ZnCdGa₄O₈ (C2/m) by r2SCAN → smallest first-neighbour distance of zinc 2.073 angstrom, d_max from Zn to its first coordination shell 2.161 angstrom
Cd₂Zn₃O₅ (Cm) by HSE06 → smallest first-neighbour distance of zinc 1.962 angstrom, d_max from Zn to its first coordination shell 2.004 angstrom